First-principles data

Formula, Symmetry, Functional, Result
ReKCl6, F-43m, r2SCAN+rVV10, density of electronic states at ε_F 0.60 per eV per atom
Ir3RhCr, Cm, r2SCAN meta-GGA, ħω_p 4.53 eV; root mean square (RMS) electron velocity on the Fermi surface 3.59 ×10⁵ m/s; ρλ 9.64 ×10⁻¹⁶ Ω m²; smallest intraband plasma frequency 3.93 eV; Drude plasma energy (maximum over directions) 5.22 eV; resistivity × MFP along the best axis 7.82 ×10⁻¹⁶ Ω m²